Simulation summary

r²SCAN gives Ba2SrBiO6 (barium strontium bismuth oxide) [P21/c, No. 14] a shear modulus of elasticity of 36.1 GPa, an elastic modulus (E) of 95.7 GPa, a Poisson ratio (ν) of 0.32, a theoretical density of 6.40 g cm⁻³, an inverse volume compressibility of 90.3 GPa and a universal elastic anisotropy (AU) of 0.49. r²SCAN predicts that intermetallic Pt2RhIn [P4/mmm, No. 123] has a bulk modulus of 218 GPa. r²SCAN predicts that intermetallic Y3IrPtIn3 [P-6, No. 174] has a number of electrons in occupied 4d states per Y atom of 2.1, a mean energy of the filled yttrium 4d states measured from the Fermi level of -2.52 eV, a number of electrons in occupied 5d states per Ir atom of 8.1, a mean energy of the filled iridium 5d states measured from the Fermi level of -2.37 eV, a number of electrons in occupied 5d states per Pt atom of 9.0 and a mean energy of the filled platinum 5d states measured from the Fermi level of -3.32 eV. r²SCAN gives Ni5GeP2 [Immm] a formation energy of -0.39 eV/atom. r²SCAN gives Ca2Ag2IrO6 [C2/m] a hole effective mass at 17° from [101] of 2.2 m_0, a hole effective mass along b of 3.1 m_0 and a hole effective mass at 12° from [10−1] of 3.7 m_0. r²SCAN gives intermetallic VFe4Sn [F-43m, No. 216] a nearest-neighbour Fe–Fe distance of 2.45 angstrom, a Fe–Sn nearest-neighbor distance of 2.88 angstrom and a V–Fe nearest-neighbor distance of 2.88 angstrom. r2SCAN+rVV10 predicts that CsLaSiSe4 [P21, No. 4] has a hole effective mass along b of 0.30 m_0, an effective hole mass along a direction 2° from the a axis of 5.9 m_0 and an effective mass of holes at 2° to the ab-plane normal of 22 m_0. r²SCAN predicts that intermetallic Pd3Cu7 [C2/m, No. 12] has a number of electrons in occupied 4d states per Pd atom of 9.5, a mean energy of the filled palladium 4d states measured from the Fermi level of -2.91 eV, a number of electrons in occupied 3d states per Cu atom of 9.8 and a mean energy of the filled copper 3d states measured from the Fermi level of -2.47 eV. r2SCAN+U predicts that MgMn4O8 (magnesium manganese oxide) [R-3m, No. 166] has a formation energy of -2.04 eV/atom. r²SCAN gives K2TeClF5 [P21/c, No. 14] a C46 of -1.9 GPa. r²SCAN gives La2Pt3Al4Ge (lanthanum platinum aluminum germanide) [P-4m2, No. 115] a (ρλ)_max (worst transport axis) of 52.8 ×10⁻¹⁶ Ω m². r²SCAN gives Y2MnS4 (yttrium manganese sulfide) [Cmc21, No. 36] a Pugh's ratio B/G of 2.13, a speed of sound (longitudinal) of 5.57 km/s, a transverse speed of sound of 2.99 km/s, a mean acoustic wave velocity of 3.34 km/s, a Debye temperature θD of 357 K and a κ_min of 0.83 W/mK. r2SCAN+rVV10 gives intermetallic Ba11Cd8Bi14 [C2/m, No. 12] a formation energy of -0.83 eV/atom. r2SCAN+rVV10 gives KCuAu2S2 (potassium copper gold sulfide) [C2/m, No. 12] an n-type DOS effective mass of 0.51 m_0, an effective density of states in the conduction band at 300 K of 9.2e+18 cm⁻³, a gap to the next-higher conduction band of 1.14 eV, a mh of 0.53 m_0, a hole density-of-states effective mass of 0.54 m_0 and a valence-band effective DOS at 300 K of 1e+19 cm⁻³. r2SCAN+rVV10 predicts that intermetallic Mg2SnBi [P1, No. 1] has a mean Bader basin volume V_Bader of Mg of 8.6 Å3, a mean Bader basin volume V_Bader of Sn of 43.9 Å3 and a mean Bader basin volume V_Bader of Bi of 53.0 Å3. r2SCAN+rVV10 predicts that SmYS2Br2 [Pmm2, No. 25] has an a-axis electron effective mass of 0.68 m_0, an electron effective mass me* along the c direction of 0.98 m_0 and a me*[010] of 1.8 m_0. r²SCAN predicts that CaSF [I4/mmm, No. 139] has a calculated min. direct gap of 2.28 eV. r²SCAN gives Rh7Ge [Fm-3m] a Rh–Ge nearest-neighbor distance of 2.69 angstrom and a nearest-neighbour Rh–Rh distance of 2.69 angstrom. r2SCAN+rVV10 predicts that Cs2IrCl2F4 [I4/mmm, No. 139] has a mean Bader basin volume V_Bader of Cs of 34.0 Å3, a mean Bader basin volume V_Bader of Ir of 12.5 Å3, a mean Bader basin volume V_Bader of Cl of 28.8 Å3 and a mean Bader basin volume V_Bader of F of 15.1 Å3. r2SCAN+rVV10 shifted to the HSE06 gap gives RbGaZrBr6 (rubidium gallium zirconium bromide) [P-31c, No. 163] a no(589 nm) of 2.27 and a real part of the refractive index for E ∥ c at 589 nm of 1.97. r2SCAN+rVV10 predicts that YIn2GaBr6 (yttrium indium gallium bromide) [R3, No. 146] has a zz component of the Y electric-field-gradient tensor in its principal axis system of 0.87 ×10²¹ V/m², a ηQ(Y) of 0.00, a zz component of the Ga electric-field-gradient tensor in its principal axis system of 1.48 ×10²¹ V/m², a ηQ(Ga) of 0.00, an abs(CQ) for Ga of 6.10 MHz and a max. NQR freq. (Ga) of 3.05 MHz. r²SCAN predicts that Pd2Ge [I4/mmm] has a real part of the dielectric function at 633 nm of -6.2 and an imaginary part of the dielectric constant at a wavelength of 633 nm of 13. r²SCAN gives ordered Ni3Ge0.5Si0.5 [P4/mmm, No. 123] an absorptive part ε2 of the interband dielectric function averaged from 800 to 2500 nm of 56. r²SCAN gives intermetallic HfZrMnIr [F-43m, No. 216] a mean Bader basin volume V_Bader of Hf of 13.2 Å3, a mean Bader basin volume V_Bader of Zr of 12.8 Å3, a mean Bader basin volume V_Bader of Mn of 15.7 Å3 and a mean Bader basin volume V_Bader of Ir of 25.2 Å3. r²SCAN gives intermetallic Nb6RuIr5 [C2/m, No. 12] a number of electrons in occupied 4d states per Nb atom of 4.2, a mean energy of the filled niobium 4d states measured from the Fermi level of -2.70 eV, a number of electrons in occupied 4d states per Ru atom of 7.3, a mean energy of the filled ruthenium 4d states measured from the Fermi level of -2.43 eV, a number of electrons in occupied 5d states per Ir atom of 7.9 and a mean energy of the filled iridium 5d states measured from the Fermi level of -3.25 eV. r²SCAN predicts that SmTiGe (samarium titanium germanide) [I4/mmm, No. 139] (remark: 4f moments left out) has a slope of ln(magnetic moment) vs. ln(volume) of 0.42 and an inverse volume compressibility of 85.3 GPa. r²SCAN gives Ti4Cu2In5 [P2/m] a bulk modulus of 100 GPa. r²SCAN gives ZnV2Se4 (zinc vanadium selenide) [I41/amd, No. 141] (remark: metallic, and in good metals electrons carry most of the heat) a Pugh's ratio B/G of 2.49, a speed of sound (longitudinal) of 4.56 km/s, a transverse speed of sound of 2.33 km/s, a mean acoustic wave velocity of 2.61 km/s, a Debye temperature θD of 281 K and a κ_min of 0.67 W/mK. r²SCAN predicts that CsTl2AlF6 (cesium thallium aluminum fluoride) [R-3m, No. 166] has an Al–F nearest-neighbor distance of 1.82 angstrom, a Tl–F nearest-neighbor distance of 2.72 angstrom and a Cs–F nearest-neighbor distance of 2.98 angstrom. r2SCAN+U gives CaNiCrO(PO4)2 [Pnma, No. 62] a number of electrons in occupied 3d states per Ni atom of 8.2, a Ni 3d-band center vs. VBM (occupied states) of -2.54 eV, a number of electrons in occupied 3d states per Cr atom of 4.0, a Cr 3d-band center vs. VBM (occupied states) of -3.17 eV, a number of electrons in occupied 3p states per P atom of 1.0 and a P 3p-band center vs. VBM (occupied states) of -5.83 eV. r2SCAN+rVV10 predicts that BiAuO3 (bismuth gold oxide) [Pnma, No. 62] has a C44 of 55.9 GPa, a C55 of 9.3 GPa and a C66 of 28.1 GPa. r2SCAN+rVV10 gives VSI [P21/m, No. 11] a V–S nearest-neighbor distance of 2.39 angstrom and a V–I nearest-neighbor distance of 2.76 angstrom.